Computed values

α-cristobalite SiO<sub>2</sub>(101) at a single-silanol coverage of 4.9 groups/nm², etch step (*O)SiCl3 + Cl2(g) → *OCl + SiCl4(g) (Cl2 breaking the last Si-O back bond; once the site has reacted with 2 HCl), 1.63 nm² supercell | HSE06-D3(BJ)//r²SCAN+rVV10 with a ωB97M-V cluster correction (remark: not checked against measurements) | reactant adsorption energy (negative if bound): -0.28 eV | ΣE(isolated products) − ΣE(isolated reactants): 1.59 eV | adsorbed product complex energy with respect to the isolated reactants: 1.20 eV | desorption energy E<sub>des</sub> of the volatile product: 0.39 eV
otherwise H-terminated Ge(001)-(2×1), reaction SbCl3(g) → SbCl2* + Cl* (dissociative adsorption) at the two atoms of one dimer (bare Ge and bare Ge), surface cell area 2.56 nm² | r²SCAN+rVV10 (remark: not checked against measurements) | adsorption energy before reaction (negative if bound): -0.60 eV | reaction energy relative to the separated reactants: -2.22 eV
Si(100)-(2×1), with one H on each dimer atom, reaction Si-H* + Sb(NMe2)3 → Si-Sb(NMe2)2* + HNMe2 (ligand exchange on a hydrogen-ended surface), 1.18 nm² cell | HSE06-D3(BJ)//r²SCAN+rVV10 (remark: not checked against measurements) | adsorption energy before reaction (negative if bound): -0.83 eV | energy change on going from the separated reactants to the separated products: -1.03 eV | product-complex energy relative to the separated reactants (products adsorbed, not yet desorbed): -0.82 eV